Calculated properties

| formula | space group | theory | remark | result |
|---|---|---|---|---|
| NbGe | #198 | r2SCAN | - | mean atomic volume 16.9 Å^3/atom |
| CrTiSi3C5 | #156 | PBEsol+DMFT | - | largest screened d-shell local moment in the paramagnetic phase 1.802 Bohr magnetons; maximum equal-time d-shell moment 2.424 Bohr magnetons |
| Hf3NbBi2P2 | #156 | r2SCAN | - | mean atomic volume 20.8 Å^3/atom |
| ZrP2O6F2 | #164 | vdW-DF-cx | doubtful | m_h* (harmonic average over directions) 2.041 m₀ |